Simulation summary

β-Si3N4(0001) with 6.0 NH2 and 6.0 NH per nm², surface N atom (bonded to H and Si, and to Si of the adsorbate; level with the adsorbate-free surface's top heavy atom) beside the adsorbed product of the step N-H* + N-Si(SiCl3)Cl2* → (N)2Si(SiCl3)Cl* + HCl (earlier: Si2Cl6 binds at N-H and loses Cl as HCl; SiCl3 = trichlorosilyl), coverage 0.67 per nm²; r2SCAN+rVV10 (remark: the product may have lower forms); bond length N-H 1.01 Å; bond length N-Si 1.72 Å; bond length N-Si (to the adsorbate) 1.70 Å